We ran rVV10 on trigonal C3 Nb1 Si2 (space group P3m1) and found that its density of states N(E) averaged over approximately EF ± 0.2 eV is 0.377 states/eV per atom.